Simulation summary

r2SCAN gives Ti3Ni (P4/mmm) a D(E) averaged from about 0.4 eV below to about 0.4 eV above EF of 1.127 states/eV per atom.

rMS-RPBEl gives a (100)-oriented surface of MgTiIrPt (I-4m2) (8.3 Å thick) a calculated band-gap energy of 0.00 eV.

HSEsol predicts that the (100) surface of TiPd3 (I4/mmm) (5.8 Å film) has a D(E) averaged from about 0.2 eV below to about 0.2 eV above EF of 0.618 states/eV per atom.

B1WC gives Ba(Rb) (9-fold site) in RbBr4 (P1) (substitution level 1/6) (remark: doubtful) a calculated widest gap in the density of states around EF of 1.147 eV.